Simulation summary

Task: estimate the DFT-r2SCAN result for ScPd7As2 (space group I4/mmm).
Answer: shear modulus 44.7 GPa, Young's modulus 122 GPa, Poisson ratio 0.37, density 9.57 g/cm³, hydrostatic bulk modulus 154 GPa and universal anisotropy index 0.38

Task: estimate the DFT-r2SCAN result for Ni3Ge (space group P63/mmc).
Answer: shear modulus 72.9 GPa, Young's modulus 197 GPa, Poisson ratio 0.35, density 9.36 g/cm³, hydrostatic bulk modulus 215 GPa and universal anisotropy index 0.64